Computed values

Calculations on an O atom (bonded to 3 In and 1 Zn; 2.81 Å from the defect) at an O vacancy holding one H (charge +1; as H on metal; the missing O was bonded to 2 In, 1 Ga and 1 Zn; nearest metals Ga at 2.0 Å, In at 2.3 Å, In at 2.5 Å, Zn at 2.5 Å and In at 3.4 Å) in a-InGaZnO (In:Ga:Zn = 5:1:3) with r²SCAN (remark: not checked against measurements; a learned potential made the glass; without the cell's charged background, about 0.2 eV higher per unit of positive charge; with the core hole its sign may differ) yield an O 1s XPS binding energy shift (initial-state approximation) referenced to the mean of all O sites in the defect-free film of 0.26 eV and an initial-state chemical shift of the O 1s XPS binding energy from the same atom's defect-free value of 0.41 eV. Calculations on an O atom (neighbours Zn at 1.89 Å (which has 4 O), Zn at 1.91 Å (5 O), In at 2.10 Å (6 O); 3.59 Å from the defect) at an O vacancy holding one H (charge -1; as H on metal; the missing O was bonded to 3 In and 1 Zn; nearest metals In at 1.7 Å, In at 2.1 Å, In at 2.5 Å, In at 2.7 Å and Zn at 3.7 Å) in a-InGaZnO (In:Ga:Zn = 3:1:2) with r²SCAN (remark: not checked against measurements; a learned potential made the glass; it may ionize in a larger cell; metals trap two of the electrons, and in HSE06 such forms are almost never as stable as charge +1; without the cell's charged background, about 0.2 eV higher per unit of positive charge; with the core hole its sign may differ) yield an O 1s XPS binding energy shift (initial-state approximation) referenced to the mean of all O sites in the defect-free film of -0.74 eV and an initial-state chemical shift of the O 1s XPS binding energy from the same atom's defect-free value of -0.30 eV. Calculations on an O atom (neighbours Ga at 1.96 Å (which has 5 O), Ga at 2.07 Å (5 O), In at 2.21 Å (5 O), In at 2.22 Å (6 O); 3.74 Å from the defect) at interstitial H (charge -1; as H on metal; nearest metals Ga at 1.7 Å, Zn at 1.8 Å, Ga at 2.9 Å, Zn at 2.9 Å and Ga at 3.2 Å) in amorphous InGaZnO4 with r²SCAN (remark: not checked against measurements; a learned potential made the glass; usually not the lowest form at this charge; without the cell's charged background, about 0.2 eV higher per unit of positive charge; with the core hole its sign may differ) yield an O 1s XPS binding energy shift (initial-state approximation) referenced to the mean of all O sites in the defect-free film of -0.13 eV and an initial-state chemical shift of the O 1s XPS binding energy from the same atom's defect-free value of -0.28 eV. Calculations on an O atom (bonded to 4 Ga; 1.89 Å from the defect) at interstitial H (charge +1; as a hydroxyl; nearest metals Ga at 2.3 Å, Ga at 2.4 Å, Ga at 2.5 Å, Ga at 2.7 Å and Ga at 3.1 Å) in Ga2O3 with an amorphous structure with r²SCAN (remark: not checked against measurements; a learned potential made the glass; without the cell's charged background, about 0.2 eV higher per unit of positive charge; with the core hole its sign may differ) yield an O 1s XPS binding energy shift (initial-state approximation) referenced to the mean of all O sites in the defect-free film of 0.13 eV and an initial-state chemical shift of the O 1s XPS binding energy from the same atom's defect-free value of 0.28 eV. Calculations on an O atom (bonded to 2 In and 2 Zn; 2.51 Å from the defect) at interstitial H (charge -1; as H on metal; nearest metals Zn at 1.6 Å, In at 2.0 Å, Zn at 2.8 Å, Zn at 3.5 Å and Zn at 3.6 Å) in a-InGaZnO (In:Ga:Zn = 2:1:2) with r²SCAN (remark: not checked against measurements; a learned potential made the glass; usually not the lowest form at this charge; without the cell's charged background, about 0.2 eV higher per unit of positive charge; with the core hole its sign may differ) yield an O 1s XPS binding energy shift (initial-state approximation) referenced to the mean of all O sites in the defect-free film of 0.12 eV and an initial-state chemical shift of the O 1s XPS binding energy from the same atom's defect-free value of -0.22 eV. With r²SCAN, we obtain for an O atom (bonded to 2 In, 1 Ga and 1 Zn; 2.94 Å from the defect) at interstitial H (charge -1; as H on metal; nearest metals Zn at 1.7 Å, In at 2.1 Å, Zn at 2.3 Å, Ga at 2.6 Å and In at 3.2 Å) in a-InGaZnO (In:Ga:Zn = 1:1:2) (remark: not checked against measurements; a learned potential made the glass; usually not the lowest form at this charge; without the cell's charged background, about 0.2 eV higher per unit of positive charge; with the core hole its sign may differ) an O 1s XPS binding energy shift (initial-state approximation) referenced to the mean of all O sites in the defect-free film of -0.09 eV and an initial-state chemical shift of the O 1s XPS binding energy from the same atom's defect-free value of -0.19 eV. With r²SCAN, we obtain for an O atom (bonded to 1 In and 3 Zn; 2.84 Å from the defect) at an O vacancy (charge 0; the missing O was bonded to 4 Zn; nearest metals Zn at 1.7 Å, Zn at 1.9 Å, Zn at 2.1 Å, Zn at 2.8 Å and Zn at 2.9 Å) in amorphous In-Zn-O with In:Zn = 1:5 (remark: not checked against measurements; a learned potential made the glass; it may ionize in a larger cell; with the core hole its sign may differ) an O 1s XPS binding energy shift (initial-state approximation) referenced to the mean of all O sites in the defect-free film of -0.16 eV and an initial-state chemical shift of the O 1s XPS binding energy from the same atom's defect-free value of 0.03 eV. With r²SCAN, we obtain for an O atom (bonded to 1 In, 1 Ga and 1 Zn; 2.60 Å from the defect) at interstitial H (charge +1; as a hydroxyl; nearest metals Ga at 2.4 Å, Ga at 2.5 Å, Ga at 2.8 Å, Ga at 2.8 Å and In at 3.2 Å) in amorphous In-Ga-Zn oxide (In:Ga:Zn = 2:3:1) (remark: not checked against measurements; a learned potential made the glass; without the cell's charged background, about 0.2 eV higher per unit of positive charge; with the core hole its sign may differ) an O 1s XPS binding energy shift (initial-state approximation) referenced to the mean of all O sites in the defect-free film of -0.15 eV and an initial-state chemical shift of the O 1s XPS binding energy from the same atom's defect-free value of 0.09 eV. Calculations on an O atom (bonded to 2 In and 1 Zn; 3.65 Å from the defect) at interstitial H (charge -1; as a hydroxyl; nearest metals In at 2.6 Å, In at 2.7 Å, In at 2.9 Å, In at 2.9 Å and Ga at 3.2 Å) in a-InGaZnO (In:Ga:Zn = 3:2:1) with r²SCAN (remark: not checked against measurements; a learned potential made the glass; it may ionize in a larger cell; metals trap two of the electrons, and in HSE06 such forms are almost never as stable as charge +1; without the cell's charged background, about 0.2 eV higher per unit of positive charge; with the core hole its sign may differ) yield an O 1s XPS binding energy shift (initial-state approximation) referenced to the mean of all O sites in the defect-free film of -0.61 eV and an initial-state chemical shift of the O 1s XPS binding energy from the same atom's defect-free value of -0.01 eV. With r²SCAN, we obtain for an O atom (bonded to 2 In and 1 Ga; 3.58 Å from the defect) at interstitial H (charge -1; as H on metal; nearest metals Zn at 1.7 Å, Ga at 1.9 Å, Zn at 2.6 Å, Ga at 2.9 Å and In at 3.0 Å) in amorphous In-Ga-Zn oxide (In:Ga:Zn = 1:2:1) (remark: not checked against measurements; a learned potential made the glass; usually not the lowest form at this charge; includes a lasting rearrangement of the glass; without the cell's charged background, about 0.2 eV higher per unit of positive charge; with the core hole its sign may differ) an O 1s XPS binding energy shift (initial-state approximation) referenced to the mean of all O sites in the defect-free film of -0.63 eV and an initial-state chemical shift of the O 1s XPS binding energy from the same atom's defect-free value of -0.51 eV. With r²SCAN, we obtain for an O atom (bonded to 3 In and 1 Zn; 2.82 Å from the defect) at an O vacancy holding two H (charge 0; as two H on metals; the missing O was bonded to 2 In, 1 Ga and 1 Zn; nearest metals Ga at 2.0 Å, In at 2.4 Å, Zn at 2.4 Å, In at 2.5 Å and In at 3.2 Å) in a-InGaZnO (In:Ga:Zn = 4:1:1) (remark: not checked against measurements; a learned potential made the glass; with the core hole its sign may differ) an O 1s XPS binding energy shift (initial-state approximation) referenced to the mean of all O sites in the defect-free film of 0.25 eV and an initial-state chemical shift of the O 1s XPS binding energy from the same atom's defect-free value of 0.09 eV. With r²SCAN, we obtain for an O atom (bonded to 1 In and 2 Ga; 3.11 Å from the defect) at an O vacancy (charge 0; the missing O was bonded to 3 In and 1 Ga; nearest metals Ga at 1.8 Å, In at 1.8 Å, In at 2.2 Å, In at 2.5 Å and Ga at 3.3 Å) in amorphous In-Ga-O with In:Ga = 1:1 (remark: not checked against measurements; a learned potential made the glass; with the core hole its sign may differ) an O 1s XPS binding energy shift (initial-state approximation) referenced to the mean of all O sites in the defect-free film of 0.30 eV and an initial-state chemical shift of the O 1s XPS binding energy from the same atom's defect-free value of -0.06 eV. Calculations on an O atom (bonded to 2 In and 2 Ga; 3.70 Å from the defect) at interstitial H (charge +1; as a hydroxyl; nearest metals Ga at 2.4 Å, In at 2.7 Å, Ga at 2.8 Å, Ga at 3.0 Å and In at 3.2 Å) in amorphous In-Ga-O with In:Ga = 2:1 with r²SCAN (remark: not checked against measurements; a learned potential made the glass; without the cell's charged background, about 0.2 eV higher per unit of positive charge; with the core hole its sign may differ) yield an O 1s XPS binding energy shift (initial-state approximation) referenced to the mean of all O sites in the defect-free film of -0.03 eV and an initial-state chemical shift of the O 1s XPS binding energy from the same atom's defect-free value of 0.07 eV. With r²SCAN, we obtain for an O atom (bonded to 3 Ga; 2.78 Å from the defect) (the lower in shift of 2 such) at an O vacancy holding one H (charge +1; as H on metal; the missing O was bonded to 2 Ga and 1 Zn; nearest metals Ga at 1.9 Å, Ga at 2.0 Å, Ga at 3.2 Å, Ga at 3.3 Å and Zn at 3.5 Å) in amorphous Ga-Zn-O with Ga:Zn = 5:1 (remark: not checked against measurements; a learned potential made the glass; without the cell's charged background, about 0.2 eV higher per unit of positive charge; with the core hole its sign may differ) an O 1s XPS binding energy shift (initial-state approximation) referenced to the mean of all O sites in the defect-free film of -0.18 eV and an initial-state chemical shift of the O 1s XPS binding energy from the same atom's defect-free value of 0.13 eV. With r²SCAN, we obtain for an O atom (of a hydroxyl; neighbours Zn at 2.00 Å (which has 4 O), Zn at 2.12 Å (5 O), Zn at 2.19 Å (5 O); H at 0.990 Å; 0.99 Å from the defect) at interstitial H (charge +1; as a hydroxyl; nearest metals Zn at 2.4 Å, Zn at 2.5 Å, Zn at 2.6 Å, Zn at 2.8 Å and Zn at 2.9 Å) in a-InGaZnO (In:Ga:Zn = 1:3:6) (remark: not checked against measurements; a learned potential made the glass; includes a lasting rearrangement of the glass; without the cell's charged background, about 0.2 eV higher per unit of positive charge; with the core hole its sign may differ) an O 1s XPS binding energy shift (initial-state approximation) referenced to the mean of all O sites in the defect-free film of 0.81 eV and an initial-state chemical shift of the O 1s XPS binding energy from the same atom's defect-free value of 0.57 eV. With r²SCAN, we obtain for an O atom (bonded to 1 In and 3 Zn; 2.44 Å from the defect) at interstitial H (charge -1; as H on metal; nearest metals Zn at 1.7 Å, In at 1.8 Å, Zn at 2.7 Å, Zn at 2.8 Å and Zn at 2.8 Å) in amorphous In-Zn-O with In:Zn = 1:1 (remark: not checked against measurements; a learned potential made the glass; usually not the lowest form at this charge; without the cell's charged background, about 0.2 eV higher per unit of positive charge; with the core hole its sign may differ) an O 1s XPS binding energy shift (initial-state approximation) referenced to the mean of all O sites in the defect-free film of -0.02 eV and an initial-state chemical shift of the O 1s XPS binding energy from the same atom's defect-free value of -0.20 eV.